Task: estimate the BEEF-vdW, on RPBE's structures result for rhombohedral AgSbTe2 (10-14).
Answer: E_ads(O) from BEEF-vdW 1.36 eV